Computed values

Calculations on Mg2Cd4SSe5 (P1, no. 1) with HSE06 hybrid DFT (remark: doubtful: it includes the strain energy of another functional's geometry) yield an energy relative to the composition-weighted average of Cd6SSe5 and Mg6SSe5 in their P31m forms of 2.446 meV per atom.
With HSE06 hybrid DFT, we obtain for Mg3Cd3SSe5 (Cm, no. 8) (remark: doubtful: it includes the strain energy of another functional's geometry) an energy relative to the composition-weighted average of Cd6SSe5 and Mg6SSe5 in their P31m forms of 5.377 meV per atom.